First-principles data

amorphous indium gallium zinc oxide with an atomic ratio of In:Ga:Zn = 1:4:1, O atom (bonded to 2 Ga and 1 Zn; 3.85 Å from the defect) at interstitial H (charge -1; as a hydroxyl; nearest metals Ga at 2.5 Å, Zn at 2.7 Å, In at 2.7 Å, Ga at 3.0 Å and In at 3.0 Å)
functional: r2SCAN
remark: such values missed their lab check; a learned potential made the glass; it may ionize in a larger cell; metals trap two of the electrons, and in HSE06 such forms are almost never as stable as charge +1; includes a lasting rearrangement of the glass
oxygen-17 quadrupolar coupling C_Q: 5.10 MHz
quadrupole asymmetry parameter η: 0.49

β-ZrF<sub>4</sub>(100) with one additional formula unit of ZrF<sub>4</sub>, reaction Zr(OH)4* → Zr(OH)4(g) at the added Zr atom (originally bonded to 6 F), 1.54 nm² surface cell
functional: ωB97M-V//r2SCAN+rVV10
remark: not checked against measurements
energy cost of releasing the etch product from the surface into the gas phase: 3.39 eV

HBr adsorbed on diamond(111), with one H on each top C atom, coverage 1.14 per nm², intact
functional: rev-vdW-DF2//r2SCAN+rVV10
remark: not checked against measurements
E<sub>ads</sub> (negative for stable adsorption): -0.14 eV

amorphous indium gallium zinc oxide with an atomic ratio of In:Ga:Zn = 1:2:1, O atom (bonded to 1 In, 1 Ga and 1 Zn at 1.86 to 2.17 Å), defect-free, melt-quenched sample 7
functional: LAK on r2SCAN geometries
remark: such values missed their lab check; a learned potential made the glass
oxygen-17 quadrupolar coupling C_Q: 4.93 MHz

an extra Sn atom in amorphous LaAlO3, charge 0, mean over cells' lowest sites
functional: PBEsol on r2SCAN geometries
remark: not checked against measurements; a learned potential made the glass
insertion energy relative to bulk Sn: 2.21 eV
solution energy relative to a free tin atom: -1.36 eV

AlGa<sub>3</sub>P<sub>4</sub> [P-43m], Al-site Sr, atomically ordered alloy, each species in equilibrium with its pure elemental phase
functional: HSE06
remark: not checked against measurements
formation energy with the Fermi level at midgap: 2.24 eV
favored charge state for the Fermi level at the gap center: -1 e
formation energy at the VBM for charge state +1: 2.67 eV
formation energy at the VBM for charge state 0: 2.72 eV
formation energy at the VBM for charge state -1: 3.39 eV

MoC [P-6m2], Li solute, rich limits from the elemental reference phases or the onset of spontaneous vacancy formation, neglecting secondary compound phases
functional: r2SCAN
remark: this method missed its lab check
activation energy for Mo-vacancy-mediated diffusion at equilibrium under Mo-rich conditions, referenced to the most stable site: 9.30 eV
equilibrium activation energy for diffusion by the Mo vacancy mechanism, relative to its most stable site (C-rich limit): 8.45 eV

Si(110) with a SiO<sub>2</sub> interlayer beneath HfO<sub>2</sub>, Si dangling bond (backed by three Si, a centre of the Pb family) with added F near the interface, depth 0.6 Å in the Si, lower (110) face against SiO<sub>2</sub>, interface 4
functional: HSE06
remark: one site in one model; the site was built around H, so may be tight; a lower structure may be missing; not checked against measurements
binding energy referenced to interstitial fluorine 6.5 Å inside the silicon (positive when bound, Fermi level at the silicon valence band edge): 2.55 eV
F binding energy referenced to an interstitial site 6.5 Å inside the Si (Fermi level at the center of the Si bandgap, positive if favorable): 3.12 eV
energy cost of moving the bound F to an interstitial site 6.5 Å into the Si when the Fermi level lies at the Si conduction band minimum (CBM): 2.78 eV

tetragonal SrTiO<sub>3</sub>(001) (clean, SrO-terminated), etch step CF4(g) → CF3 (on 1 O and 1 Sr) + F (on 4 Sr and 1 Ti), with the surface's Ti-O, Sr-O and Sr-O parted (CF4 breaking its C-F bond), 1.21 nm² surface cell
functional: RPBE//r2SCAN+rVV10
remark: not checked against measurements
activation energy from the adsorbed state: 1.79 eV
relative energy of the transition state, with the separated reactants as zero: 1.88 eV
reverse activation energy: 4.81 eV
max_(i<j) (E<sub>j</sub> − E<sub>i</sub>) along the reaction path: 1.88 eV

amorphous Al2O3 on amorphous InGa3Zn2O8, Ga atom (bonded to 5 O at 1.85 to 2.29 Å; bonded to the added O; 1.4 Å into the amorphous InGa3Zn2O8 from the interface) at interstitial O (charge -2; 0.8 Å into the amorphous InGa3Zn2O8 from the interface) in a stack
functional: HSE06 ΔSCF
remark: atoms' shifts narrowly missed their lab check; one small model of the interface; includes a wider rearrangement of the stack; atoms move off their sites
ΔBE (Ga 2p, same atom, with defect minus without): -0.83 eV

ZrB<sub>2</sub> [P6/mmm], vacancy-mediated Li diffusion, occupying the Zr lattice site, associated with a missing Zr atom
functional: r2SCAN
remark: not checked against measurements; may not be converged with the cell's size; a lower, disordered structure isn't counted
E<sub>b</sub>(solute–vacancy), with E<sub>b</sub> > 0 for attraction: -0.53 eV

non-crystalline In-Zn oxide of metal composition In:Zn = 5:1, In atom (bonded to 6 O; 3.89 Å from the defect) at interstitial H (charge -1; as H on metal; nearest metals In at 1.8 Å, In at 2.2 Å, In at 2.8 Å, In at 3.0 Å and In at 3.3 Å)
functional: r2SCAN
remark: not checked against measurements; a learned potential made the glass; the structure isn't a minimum in HSE06; usually not the lowest form at this charge; without the cell's charged background, about 0.2 eV higher per unit of positive charge; with the core hole its sign may differ
initial-state In 1s core-level shift (CLS) from the mean In binding energy in the defect-free film: -0.17 eV
initial-state In 1s core-level binding energy shift relative to the same atom in the defect-free structure: -0.08 eV